First-principles data

GGA-PBEsol run on Al4BN4P (Cm) (remark: doubtful: the cell and its end members may not have kept one structure) finished: excess enthalpy over a mechanical mixture of Imm2 B5N4P and Imm2 Al5N4P = 166.8 meV atom⁻¹